DFT results

chalcopyrite MgSnAs2 (space group I-42d) by a thermal average over PBEsol's bands (fitted to HSE06's) → electron conductivity effective mass (HSE06) 0.102 m₀